Calculated properties

compound  system  method  remark  mean length of its O-Si bonds to the surface (before the kick) [Å]  Bader charge on the kicked O atom before the kick [e]  average QTAIM charge of the Si atoms directly bonded to it before the impulse [e]
rearranged form of amorphous SiO2 with OH  recoil ejection of O from the surface, PKA: O with 2 O–Si bonds to the surface, depth from topmost atom: 1.59 Å, direction: outward normal, cell: 1.45 nm², temperature: 0 K  r2SCAN  a learned potential made the glass  1.63  -1.61  3.23